First-principles data

Formula & Space group & Case & Theory & Remark & Result \\
\hline
TaCoNiAl & P4mm & - & DFT (PBEsol) & doubtful & ω$_{p}$ ∥ c 3.641 eV \\
TaNbC & P3m1 & - & DFT (PBEsol) & doubtful & ω$_{p}$ ∥ c 3.182 eV \\
Ta$_{2}$VTiC$_{2}$ & P3m1 & - & DFT (PBEsol) & doubtful & ω$_{p}$ ∥ c 2.636 eV \\
AgAl4 & I4/mmm & on the lattice of CuAl4 & DFT (PBEsol) & doubtful & ω$_{p}$ ∥ c 7.139 eV; ρ$_{0λ}$ along c 10.43 10⁻¹⁶ Ω m² \\